Computed values

Within r2SCAN+rVV10, BiCaO₂I (P2₁/m) is found to have a crystal density of 5.98 g/cm3, a decomposition energy (negative if stable) of 19 meV/atom and a cohesive energy of the solid of 4.41 eV per atom. Within r2SCAN, NpCaF₆ (Pmn2₁) is found to have a crystal density of 6.37 g/cm3, a decomposition energy (negative if stable) of -101 meV/atom and a cohesive energy of the solid of 5.59 eV per atom. ThCeN₂ (P4/nmm) was studied in r2SCAN, where its crystal density equals 9.83 g/cm3, its decomposition energy (negative if stable) equals 8 meV/atom, its cohesive energy of the solid equals 6.60 eV per atom and its density of states at the Fermi energy equals 0.59 per eV per atom. monoclinic YBO₃ was studied in r2SCAN, where its crystal density equals 4.50 g/cm3, its decomposition energy (negative if stable) equals -83 meV/atom and its cohesive energy of the solid equals 7.14 eV per atom. Within r2SCAN, SnAgF₆ (P1̄) is found to have a crystal density of 4.86 g/cm3, a decomposition energy (negative if stable) of -33 meV/atom and a cohesive energy of the solid of 3.60 eV per atom. CrGeO₄ (C2/m) was studied in r2SCAN+U, where its crystal density equals 5.52 g/cm3, its decomposition energy (negative if stable) equals 32 meV/atom and its density of states at the Fermi energy equals 0.02 per eV per atom. Within r2SCAN, CaTi2O4 (I4122) is found to have a crystal density of 4.07 g/cm3 and a cohesive energy of the solid of 6.41 eV per atom. Within r2SCAN, GaSi₂P (Pmm2) is found to have a crystal density of 3.22 g/cm3, a decomposition energy (negative if stable) of 16 meV/atom and a cohesive energy of the solid of 4.14 eV per atom. In₇Ni₁₄Co (Amm2) was studied in PBEsol, where its crystal density equals 9.33 g/cm3 and its density of states at the Fermi energy equals 0.79 per eV per atom. ordered Mg₀.₅Hg₀.₅Br (P3̄m1) was studied in r2SCAN+rVV10, where its crystal density equals 5.51 g/cm3, its decomposition energy (negative if stable) equals 74 meV/atom and its cohesive energy of the solid equals 2.59 eV per atom. AuCl (Cmme) was studied in r2SCAN+D4, where its crystal density equals 7.71 g/cm3 and its decomposition energy (negative if stable) equals 14 meV/atom. As measured, AuCl (I41/amd) has a density of 7.8 g/cm³ (293 K, pycnometry). RbMgAs (P4/nmm) was studied in PBE, where its crystal density equals 3.46 g/cm3, its decomposition energy (negative if stable) equals -106 meV/atom and its cohesive energy of the solid equals 2.41 eV per atom. Mo₂MnO₇ (R3̄) was studied in r2SCAN+U, where its crystal density equals 3.04 g/cm3 and its decomposition energy (negative if stable) equals 30 meV/atom. SnBa₂ (P6₃/mmc) was studied in r2SCAN, where its crystal density equals 5.19 g/cm3, its cohesive energy of the solid equals 3.17 eV per atom and its density of states at the Fermi energy equals 0.08 per eV per atom. Pb₂RhGd (Cmcm) was studied in r2SCAN, where its crystal density equals 11.75 g/cm3, its decomposition energy (negative if stable) equals 38 meV/atom, its cohesive energy of the solid equals 4.27 eV per atom and its density of states at the Fermi energy equals 0.35 per eV per atom. PdLaSi (I4₁md) was studied in r2SCAN, where its crystal density equals 6.75 g/cm3, its decomposition energy (negative if stable) equals -33 meV/atom, its cohesive energy of the solid equals 5.22 eV per atom and its density of states at the Fermi energy equals 0.57 per eV per atom.